ThSiTe (P4/nmm): theory against experiment

Density. Calculations give 7.92 g/cm³ with r2SCAN meta-GGA, 8.02 g/cm³ with r2SCAN+rVV10 and 8.01 g/cm³ with r2SCAN+D4. Experiment gives 7.97 g/cm³ (tetragonal, powder, directly measured).